First-principles data

| crystal | case | functional | remark | result |
|---|---|---|---|---|
| amorphous Ga₂O₃ (a-Ga₂O₃) | O atom (bonded to 3 Ga; 2.32 Å from the defect) at an O vacancy holding one H (charge -1; as H on metal; the missing O was bonded to 4 Ga; nearest metals Ga at 1.2 Å, Ga at 1.5 Å, Ga at 3.2 Å, Ga at 3.4 Å and Ga at 3.4 Å) | r2SCAN | such values missed their lab check; a learned potential made the glass; metals trap two of the electrons, and in HSE06 such forms are almost never as stable as charge +1 | quadrupole coupling C_Q of ¹⁷O 2.42 MHz; field-gradient asymmetry η 0.44 |
| a-InGaZnO₄ at a low density of 5.53 g/cm³ | O atom (bonded to 1 In and 2 Ga at 1.80 to 2.17 Å), quenched sample no. 3, free of defects | r2SCAN with semicore states | such values missed their lab check; a learned potential made the glass | quadrupole coupling C_Q of ¹⁷O 4.37 MHz |
| non-crystalline In–Ga–Zn oxide with [In]:[Ga]:[Zn] = 2:2:1 | O atom (bonded to 1 Ga and 2 Zn; 3.37 Å from the defect) at interstitial H (charge -1; as H on metal; nearest metals Ga at 1.7 Å, Zn at 1.8 Å, Zn at 2.7 Å, Ga at 3.0 Å and Ga at 3.1 Å) | r2SCAN | such values missed their lab check; a learned potential made the glass; usually not the lowest form at this charge | quadrupole coupling C_Q of ¹⁷O 3.36 MHz; field-gradient asymmetry η 0.31 |
| non-crystalline In–Ga–Zn oxide with [In]:[Ga]:[Zn] = 1:3:2 | O atom (bonded to 2 Ga and 1 Zn; 3.17 Å from the defect) at an O vacancy holding one H (charge +1; as H on metal; the missing O was bonded to 1 In, 1 Ga and 1 Zn; nearest metals Zn at 1.7 Å, Ga at 2.0 Å, In at 2.6 Å, Ga at 3.1 Å and Ga at 3.2 Å) | HSE06 on r2SCAN geometries | such values missed their lab check; a learned potential made the glass | quadrupole coupling C_Q of ¹⁷O 4.86 MHz |
| non-crystalline In–Ga–Zn oxide with [In]:[Ga]:[Zn] = 1:3:6 | O atom (bonded to 1 In, 1 Ga and 1 Zn; 2.58 Å from the defect) at an O vacancy (charge 0; the missing O was bonded to 2 Ga and 1 Zn; nearest metals Ga at 1.3 Å, Ga at 1.3 Å, Zn at 3.0 Å, Zn at 3.0 Å and Zn at 3.5 Å) | r2SCAN | such values missed their lab check; a learned potential made the glass; includes a lasting rearrangement of the glass | quadrupole coupling C_Q of ¹⁷O 4.47 MHz; field-gradient asymmetry η 0.21 |
| amorphous In-Zn oxide (In:Zn = 1:1) | O atom (bonded to 1 In and 3 Zn; 3.20 Å from the defect) at an O vacancy (charge 0; the missing O was bonded to 2 In and 3 Zn; nearest metals Zn at 1.7 Å, In at 2.0 Å, Zn at 2.2 Å, Zn at 2.6 Å and In at 2.6 Å) | LAK on r2SCAN geometries | such values missed their lab check; a learned potential made the glass | quadrupole coupling C_Q of ¹⁷O -1.72 MHz |
| Ga-Zn-O in the amorphous phase (Ga:Zn at. ratio 1:5) | O atom (of a hydroxyl; neighbours Zn at 2.05 Å (which has 4 O), Zn at 2.06 Å (3 O), Zn at 2.22 Å (4 O); H at 0.975 Å; 0.98 Å from the defect) at an O vacancy holding two H (charge +2; as one H on metal and a hydroxyl; the missing O was bonded to 4 Zn; nearest metals Zn at 2.1 Å, Zn at 2.2 Å, Zn at 2.3 Å, Zn at 2.8 Å and Zn at 3.7 Å) | HSE06 on r2SCAN geometries | such values missed their lab check; a learned potential made the glass | quadrupole coupling C_Q of ¹⁷O -5.58 MHz; field-gradient asymmetry η 0.15 |
| non-crystalline In–Ga–Zn oxide with [In]:[Ga]:[Zn] = 2:1:2 | O atom (bonded to 1 In and 3 Zn; 3.17 Å from the defect) at an O vacancy holding one H (charge -1; as H on metal; the missing O was bonded to 2 In and 2 Zn; nearest metals Zn at 2.0 Å, In at 2.1 Å, In at 2.3 Å, Zn at 2.4 Å and Ga at 2.7 Å) | HSE06 on r2SCAN geometries | such values missed their lab check; a learned potential made the glass; it may ionize in a larger cell; metals trap two of the electrons, and in HSE06 such forms are almost never as stable as charge +1 | quadrupole coupling C_Q of ¹⁷O 1.47 MHz |
| amorphous In-Ga-Zn oxide (In:Ga:Zn = 4:2:3) | O atom (bonded to 1 In and 2 Ga; to 1 In, 2 Ga and 1 Zn without the defect; 3.47 Å from the defect) at interstitial H (charge -1; as H on metal; nearest metals In at 1.8 Å, In at 2.0 Å, Ga at 2.8 Å, Zn at 3.3 Å and Zn at 3.4 Å) | HSE06 on r2SCAN geometries | such values missed their lab check; a learned potential made the glass; usually not the lowest form at this charge; includes a lasting rearrangement of the glass | quadrupole coupling C_Q of ¹⁷O -3.37 MHz |
| non-crystalline In–Ga–Zn oxide with [In]:[Ga]:[Zn] = 3:1:1 | O atom (of a hydroxyl; neighbours In at 2.23 Å (which has 6 O), In at 2.31 Å (6 O), In at 2.32 Å (7 O); H at 0.981 Å; 0.98 Å from the defect) at interstitial H (charge -1; as a hydroxyl; nearest metals In at 2.5 Å, In at 2.6 Å, In at 2.7 Å, Zn at 2.8 Å and In at 2.8 Å) | r2SCAN | such values missed their lab check; a learned potential made the glass; metals trap two of the electrons, and in HSE06 such forms are almost never as stable as charge +1; includes a lasting rearrangement of the glass | quadrupole coupling C_Q of ¹⁷O -4.78 MHz; field-gradient asymmetry η 0.47 |
| Ga-Zn-O in the amorphous phase (Ga:Zn at. ratio 1:1) | O atom (bonded to 2 Ga and 2 Zn; to 2 Ga and 1 Zn without the defect; 2.59 Å from the defect) at an O vacancy holding one H (charge +1; as H on metal; the missing O was bonded to 2 Ga and 1 Zn; nearest metals Zn at 1.9 Å, Ga at 2.1 Å, Ga at 2.2 Å, Ga at 3.2 Å and Zn at 3.2 Å) | HSE06 on r2SCAN geometries | such values missed their lab check; a learned potential made the glass | quadrupole coupling C_Q of ¹⁷O 2.42 MHz |
| non-crystalline In–Ga–Zn oxide with [In]:[Ga]:[Zn] = 1:1:2 | O atom (bonded to 1 In and 3 Zn; 2.99 Å from the defect) at interstitial H (charge -1; as H on metal; nearest metals Zn at 1.7 Å, Zn at 1.7 Å, Zn at 2.7 Å, In at 2.9 Å and Zn at 3.0 Å) | r2SCAN | such values missed their lab check; a learned potential made the glass; usually not the lowest form at this charge | quadrupole coupling C_Q of ¹⁷O 2.52 MHz; field-gradient asymmetry η 0.82 |
| amorphous In-Zn oxide (In:Zn = 1:3) | O atom (bonded to 4 Zn; 3.10 Å from the defect) at an O vacancy holding one H (charge +1; as H on metal; the missing O was bonded to 1 In and 3 Zn; nearest metals Zn at 1.9 Å, Zn at 1.9 Å, Zn at 2.5 Å, In at 2.7 Å and In at 3.3 Å) | r2SCAN | such values missed their lab check; a learned potential made the glass; the structure isn't a minimum in HSE06 | quadrupole coupling C_Q of ¹⁷O 1.43 MHz; field-gradient asymmetry η 0.52 |
| non-crystalline In–Ga–Zn oxide with [In]:[Ga]:[Zn] = 3:1:2 | O atom (bonded to 3 In and 1 Zn; 2.94 Å from the defect) at interstitial H (charge +1; as a hydroxyl; nearest metals In at 2.4 Å, In at 2.6 Å, In at 2.8 Å, In at 2.9 Å and In at 3.4 Å) | HSE06 on r2SCAN geometries | such values missed their lab check; a learned potential made the glass | quadrupole coupling C_Q of ¹⁷O -2.98 MHz |
| non-crystalline In–Ga–Zn oxide with [In]:[Ga]:[Zn] = 4:1:1 | O atom (bonded to 3 In and 1 Ga; 3.32 Å from the defect) at an O vacancy holding one H (charge -1; as H on metal; the missing O was bonded to 2 In and 2 Ga; nearest metals Ga at 1.8 Å, Ga at 2.2 Å, In at 2.3 Å, In at 2.3 Å and Ga at 3.4 Å) | LAK on r2SCAN geometries | such values missed their lab check; a learned potential made the glass; the structure isn't a minimum in HSE06; it may ionize in a larger cell; metals trap two of the electrons, and in HSE06 such forms are almost never as stable as charge +1 | quadrupole coupling C_Q of ¹⁷O -1.98 MHz |
| non-crystalline In–Ga–Zn oxide with [In]:[Ga]:[Zn] = 5:1:3 | O atom (bonded to 1 In, 1 Ga and 2 Zn; 3.87 Å from the defect) at an O vacancy holding one H (charge -1; as H on metal; the missing O was bonded to 3 In and 1 Zn; nearest metals In at 1.7 Å, Zn at 2.1 Å, In at 2.5 Å, In at 2.6 Å and In at 3.4 Å) | r2SCAN | such values missed their lab check; a learned potential made the glass; it may ionize in a larger cell; metals trap two of the electrons, and in HSE06 such forms are almost never as stable as charge +1; the sign means little, as η is near 1 | quadrupole coupling C_Q of ¹⁷O -2.47 MHz; field-gradient asymmetry η 0.93 |
| non-crystalline In–Ga–Zn oxide with [In]:[Ga]:[Zn] = 1:2:1 | O atom (bonded to 3 Ga; 3.82 Å from the defect) at interstitial H (charge -1; as H on metal; nearest metals Zn at 1.7 Å, Ga at 1.9 Å, Zn at 2.6 Å, Ga at 2.9 Å and In at 3.0 Å) | LAK on r2SCAN geometries | such values missed their lab check; a learned potential made the glass; usually not the lowest form at this charge; includes a lasting rearrangement of the glass | quadrupole coupling C_Q of ¹⁷O 5.09 MHz |
| amorphous In-Ga-Zn oxide (In:Ga:Zn = 5:1:6) | O atom (bonded to 3 In and 1 Ga; 2.09 Å from the defect) at interstitial H (charge -1; as a hydroxyl; nearest metals Zn at 2.5 Å, In at 2.6 Å, In at 2.6 Å, Ga at 2.7 Å and Zn at 2.9 Å) | r2SCAN | such values missed their lab check; a learned potential made the glass; it may ionize in a larger cell; metals trap two of the electrons, and in HSE06 such forms are almost never as stable as charge +1; the sign means little, as η is near 1 | quadrupole coupling C_Q of ¹⁷O 1.78 MHz; field-gradient asymmetry η 0.95 |
| In-Ga-O in the amorphous phase (In:Ga at. ratio 1:1) | O atom (bonded to 2 In and 1 Ga at 1.86 to 2.24 Å), quenched sample no. 3, free of defects | r2SCAN | such values missed their lab check; a learned potential made the glass | quadrupole coupling C_Q of ¹⁷O 5.63 MHz; field-gradient asymmetry η 0.17 |
| non-crystalline In–Ga–Zn oxide with [In]:[Ga]:[Zn] = 2:1:1 | O atom (bonded to 3 In; 3.95 Å from the defect) at an O vacancy holding one H (charge +1; as H on metal; the missing O was bonded to 4 In; nearest metals In at 2.0 Å, In at 2.3 Å, In at 2.5 Å, In at 2.7 Å and In at 3.6 Å) | r2SCAN | such values missed their lab check; a learned potential made the glass | quadrupole coupling C_Q of ¹⁷O -5.13 MHz; field-gradient asymmetry η 0.80 |